Calculated properties

Calculations on ordered Mg0.5Zn0.5O (P-3m1, trigonal) with DFT-PBEsol yield a mean atomic volume of 9.5 Å³ per atom.
Calculations on ZrPdAg (I4mm) with DFT (LDA) yield a DOS near E_F (about ±0.4 eV) of 0.504 states/eV per atom.
With PET-OMAD-S (machine-learned potential), we obtain for Ag3 Hf1 Na1 Se4 (P-43m, cubic) a G_Hill of 7.95 GPa, a Hill-averaged Young's modulus of 22.09 GPa, an elastic stiffness constant C11 of 53.08 GPa, an elastic stiffness constant C12 of 23.52 GPa, an elastic stiffness constant C44 of 5.11 GPa and a ν (Hill average) of 0.390.
Calculations on Cd4 Mg1 Se5 Te1 Zn1 (Cm, monoclinic) (-3% biaxial strain in (001), no Poisson relaxation) with PET-OMat-S (machine-learned potential) yield an energy relative to the unstrained structure of 17.25 meV per atom and an avg. in-plane stress (+ = tension) of -3.336 GPa.
With DFT-PBEsol, we obtain for Hf1 O6 Pb1 Sc2 (R3, rhombohedral) a bulk modulus of 152 GPa.
Calculations on Cd1 Pb1 Sn2 Te4 (P2/m, monoclinic) (-1.6% axial strain in the [001] direction) with BEEF-vdW yield a mean atomic volume of 33.4 Å³ per atom.
Calculations on ordered Si0.5Ge0.3Sn0.2 (R3m, rhombohedral) (pressure: 2 GPa) with r2SCAN+rVV10+SOC yield a DOS near E_F (about ±0.2 eV) of 0.061 states/eV per atom.
Calculations on Pb2 S1 Se2 Zn1 (P-3m1, trigonal) with TM yield a DOS near E_F (about ±0.2 eV) of 0.011 states/eV per atom.
Calculations on Ti1 V4 W1 (F-43m, cubic) (+2% biaxial strain in (001), no Poisson relaxation) with TM yield a computed band-gap energy of 0.00 eV.
Calculations on As1 S1 Sc1 Se3 (P1, triclinic) with DFT-r2SCAN yield a directionally averaged hole effective mass (harmonic mean) of 1.459 m0.
Calculations on Al6 As1 P1 S4 (C2/m, monoclinic) (at the lattice parameters of Sc6AsPS4) with DFT-r2SCAN yield a mean distance to the closest neighbouring atom of 2.543 Å and an average distance from the Al site to its 6 nearest neighbors of 2.643 Å.
With DD-r2SCANH, we obtain for Ga1 In1 Mg3 O6 (R3m, rhombohedral) a computed band-gap energy of 5.30 eV.